Simulation summary

1. [TiOF(OH)3]²⁻ dissolved in water, distorted square-pyramidal geometry, singlet state: ωB97M-V/SMD//B3LYP-D4 with no outer waters Wiberg index for the titanium–fluorine bond 0.51, Ti–oxo Wiberg bond index 1.62, smallest Wiberg bond order among the Ti–OH bonds 0.59, maximum Ti–OH Wiberg bond index 0.61